First-principles data

Crystal  Symmetry  Functional  Mean plasma frequency [eV]
PbNb₆S₈  P-3  r²SCAN+rVV10, from the Fermi surface  2.18
L12 TiCo₃  Pm-3m  r²SCAN, from the Fermi surface  4.67
ThPdIn  P-62m  r²SCAN, from the Fermi surface  2.76
RaZr₄S₈  R3m  r²SCAN, from the Fermi surface  2.65
Ta3Co2Ru4B6  P1  r²SCAN, from the Fermi surface  1.41
Ca₂La₃Ge₃  P6₃/mcm  r²SCAN+rVV10, from the Fermi surface  1.24
La₂Zn₅Sn  Cmcm  r²SCAN+rVV10, from the Fermi surface  2.76
Zr3Ga  P63/mmc  r²SCAN, from the Fermi surface  2.62
LiScSi  P-62m  r²SCAN, from the Fermi surface  1.65
NbPb4Se2  P3m1  r²SCAN+rVV10, from the Fermi surface  5.22
La2ZnSb4  P-4m2  PBE, from the Fermi surface  4.37
Y2ThIrBr3  P21/m  PBEsol, from the Fermi surface  0.87
Sr₂ZnGeN  P2₁/m  r²SCAN+rVV10, from the Fermi surface  2.44
Pd₂In₃  P-3m1  r²SCAN+rVV10, from the Fermi surface  5.82
FeRu3  P63/mmc  r²SCAN, from the Fermi surface  5.42
Lu₃Ni₄Ir₂B₃  C2  PBE, from the Fermi surface  2.04
ZrTe₃  P2₁/m  r²SCAN, from the Fermi surface  3.86
Ca₃La₂Zn₅Se₄  R-3m  r²SCAN, from the Fermi surface  1.88
Zr₇N  R-3  PBEsol, from the Fermi surface  3.33
Mn₂Rh₄SnSb  R-3m  r²SCAN, from the Fermi surface  4.54
BaGaSn  P6₃mc  r²SCAN, from the Fermi surface  3.10
D024 TiPt₃  P6₃/mmc  r²SCAN, from the Fermi surface  1.55
Mo₅Ge₃  I4/mcm  r²SCAN, from the Fermi surface  3.16
BaNiPH  P4/mmm  r²SCAN, from the Fermi surface  3.58